amorphous InGaZnO4, Zn atom (bonded to 5 O; to 4 O without the defect; 3.75 Å from the defect) at an O vacancy holding one H (charge +1; as H on metal; the missing O was bonded to 2 In and 2 Zn; nearest metals In at 2.0 Å, Zn at 2.2 Å, Zn at 2.2 Å, In at 2.6 Å and Zn at 3.2 Å) by r²SCAN (remark: such values missed their lab check; a learned potential made the glass) → quadrupole coupling C_Q of ⁶⁷Zn 21.7 MHz, field-gradient asymmetry η 0.14